DFT results

a zero-bias MIM junction of FE Hf0.5Zr0.5O2(001) (Pca2_1) with Mo(110) on both sides (8 cation planes thick, ordered alloy, bcc Mo strained to fit the film, abrupt single-domain model, polarization counted from cubic fluorite, with 1/2 O added and 1/2 H added for each outermost cation at its top interface, polarized toward the top interface) was studied in PBEsol with a finer k-mesh on r2SCAN+rVV10 geometries (remark: not checked against measurements; includes any change in the interface's reconstruction), where its energy change from the stoichiometric interface (relative to O2 and H2 at 0 K, uncorrected) equals -4.51 eV per OH added.